Calculated properties

Compound, Symmetry, Case, Functional, Remark, Result, observed
VRu3, I4/mmm, -, DFT-r2SCAN, -, unit-cell edge length a 3.762 Å; c lattice constant 7.642 Å; ρ 10.87 g/cm³; average distance from each atom to its closest neighbor 2.660 Å, -
Nb3Ru5Ni4, Pmmm, -, DFT-r2SCAN, -, volume 13.4 A^3/atom, -
Sn3Te4, R-3m, -, DFT (LDA), -, volume 30.9 A^3/atom, -
CrV2S6, C2/m, -, vdW-DF2, doubtful, density of states within about 0.2 eV of the Fermi energy 0.471 states/eV per atom, -
Lu2GeSe, R-3m, keeping the Lu2SiSe lattice, DFT-HSE06, -, density of states within about 0.2 eV of the Fermi energy 0.117 states/eV per atom; GH 51.20 GPa; E_Hill 124.7 GPa; C11 137.0 GPa; C12 39.46 GPa; C13 44.61 GPa, -
double perovskite Ba2ZnUO6, -, -, DFT-PBEsol, -, volume 14.5 A^3/atom, -
Co3Al4, I4/mmm, -, DFT-HSE06, -, density of states within about 0.2 eV of the Fermi energy 0.166 states/eV per atom; spin polarisation of the electronic states near the Fermi level 31.75 %; maximum local spin moment 1.651 Bohr magnetons, -
Nb4SO7, R3, -, DFT-r2SCAN, -, ρ 6.289 g/cm³; average distance from each atom to its closest neighbor 2.087 Å; unit-cell edge length a 7.354 Å; c lattice constant 8.721 Å; Nb-site bond length averaged over the 6 nearest neighbours 2.139 Å, -
Cd6MgZnS6Se2, Fmm2, +1.2% biaxial strain in the (010) plane, M06-SX, -, calculated Eg (direct) 2.097 eV, -
CuZr, Pm-3m, uniaxially strained by +4.5% along [111], WC, -, density of states within about 0.2 eV of the Fermi energy 1.380 states/eV per atom; avg. Fermi velocity vF 2.972 10⁵ m/s; energy relative to the unstrained structure 13.02 meV atom⁻¹; tension-positive uniaxial stress 5.095 GPa, -
ordered inverse spinel Zn2TiO4, -, -, DFT-PBEsol, -, calculated Eg (direct) 2.309 eV, "Zn2TiO4 (cubic inverse spinel, Fd-3m): optical gap = 3.44 eV (direct Tauc plot, phase assigned within multiphase powder, diffuse reflectance Tauc plot)"
C5H4N2O3Se2, P-1, at 2 gigapascals, rVV10, -, volume 10.8 A^3/atom, -